Computed values

gaseous Zr(SiH3)4 was studied in PBE0-D3(BJ), where its d(Zr-Si), centre to ligand equals 2.742 angstrom, its IAO atomic charge at the Zr centre equals 1.03 e and its net Bader charge on the Zr center equals 1.62 e.

Within r2SCAN+rVV10, ZrCp2Me2 adsorbed on α-cristobalite SiO2(101) with 4.9 single silanols per nm² (molecular adsorbate, areal density 0.61 nm⁻²) (remark: this method missed its lab check) is found to have an energy of adsorption, negative when adsorption is favorable of -0.87 eV.